Calculated properties

crystal  space group  system  functional  remark  result
CaSnSeTe  Pmm2  -  r2SCAN  -  enthalpy of formation -1.18 eV atom⁻¹
InGa5P3As3  P3m1, no. 156  -  PET-OMat-S (machine-learned potential)  -  enthalpy of formation -0.31 eV atom⁻¹
SrCaRu4P4  Cmmm, no. 65  -  LDA  -  volume 16.1 A^3/atom
La2InCuSi2  P-6m2, no. 187  -  PET-OMat-S (machine-learned potential)  -  lowest zone-center optical phonon frequency (negative if imaginary) -64.02 cm-1
SrPtGa3  I4mm  -  r2SCAN+SOC  -  DOS near EF (about ±0.2 eV) 0.389 states/eV per atom
Hf2ZnN  R-3m  -  r2SCAN  -  DOS near EF (about ±0.2 eV) 0.353 states/eV per atom; avg. Fermi velocity vF 4.799 10⁵ m/s; GH 93.99 GPa; Young's modulus E in the Hill approximation 234.1 GPa; elastic constant C11 307.8 GPa; elastic constant C12 66.10 GPa
AlBN2  Pmn2_1, no. 31  +3% biaxial strain parallel to (100)  DD-RSH-CAM  -  calculated direct band gap 6.783 eV
In3GaSbPAs2  Cm, no. 8  -  r2SCAN  -  enthalpy of formation -0.31 eV atom⁻¹
MgPd2Zn  Fm-3m  -  PBEsol  -  enthalpy of formation -0.64 eV atom⁻¹
NaAg2AlCl6  R3, no. 146  -  PET-OMat-S (machine-learned potential)  -  lowest zone-center optical phonon frequency (negative if imaginary) 19.25 cm-1
HfZrGe2O8  Cm, no. 8  under 20 GPa pressure  r2SCAN  -  lowest zone-center optical phonon frequency (negative if imaginary) 83.46 cm-1; relative permittivity εr (electronic contribution, averaged over directions) 3.846; static refractive index n(0) averaged over directions 1.961
Cs2NaAlBr3F3  Fmm2, no. 42  -  r2SCAN+D3(BJ)  doubtful: the cell and its end members may not have kept one structure  mixing energy relative to Cs2NaAlF6 and Cs2NaAlBr6 in the Fm-3m structure 48.22 meV atom⁻¹
LaRh2Si2P  I4/mmm, no. 139  -  MS0  -  volume 19.0 A^3/atom
SnGeO4  Pmmm  -  HISS  -  calculated direct band gap 4.292 eV
TaNb3Rh4In2  Amm2, no. 38  -  optPBE-vdW  -  volume 17.4 A^3/atom
MnGaGe  Fmmm, no. 69  -  AM05  -  DOS near EF (about ±0.4 eV) 0.599 states/eV per atom; spin polarization near the Fermi level -3.38 %
Mg2VO4  C2/m  -  PBEsol  -  GH 40.20 GPa; Young's modulus E in the Hill approximation 110.2 GPa; maximum local spin moment 0.831 μ_B; ν (Hill average) 0.371; polycrystalline longitudinal sound velocity 7.578 km s⁻¹; S-wave velocity of the polycrystalline material 3.427 km s⁻¹
Mg2PbSiSb4  I-4, no. 82  +1.6% (001) biaxial strain, out-of-plane dimension fixed  PET-MAD-S 1.6+D3(BJ) (machine-learned potential)  -  lowest zone-center optical phonon frequency (negative if imaginary) 46.92 cm-1
Ga4AlP2Sb3  R3m, no. 160  -  PBEsol  -  enthalpy of formation -0.19 eV atom⁻¹
RbBrCl2  P6_3/mmc, no. 194  -  r2SCAN  -  conduction-band effective mass 1.44 m_e
Cs2Sb2SeTe3  P1  -  r2SCAN  -  volume 46.5 A^3/atom
ZrNbGe  P4/nmm  -  PBEsol+DMFT  -  max. long-lived d moment (PM state) 0.066 μ_B; largest instantaneous d-electron local moment 1.714 μ_B; quasiparticle mass enhancement 1/Z 1.055
In3GaAlAs5  Cm, no. 8  -  LDA  doubtful: the gap is so narrow that the bands may be crossed or inverted  calculated energy band gap 0.09 eV
Ag3TaSSe3  R3m, no. 160  -1.5% biaxial strain parallel to (0001)  r2SCAN  -  volume 29.2 A^3/atom